Calculated properties

G0W0 with the Bethe-Salpeter equation (from r²SCAN) run on α-sodium molybdate finished: calculated G0W0+BSE optical gap = 4.64 eV, lowest direct excitonic transition energy from G₀W₀ and the Bethe–Salpeter equation = 4.67 eV, calculated binding energy of the exciton associated with the optical gap = 2.84 eV; vs expt.: optical gap = 4.57 eV (absorption edge from [F(R)hv]^2 plot, UV-Vis diffuse reflectance)